Within r²SCAN+rVV10, the (110) surface plane of AlCo₃Si₅ (space group C2/c, No. 15) (9.7 Å film) is found to have an E_vac − E_F of 4.79 eV. Sn₂Pt₃Pd₅Zr₈Ge₂Si₄ (space group Cm, No. 8) was studied in r²SCAN+rVV10, where its m_e* equals 0.73 m0.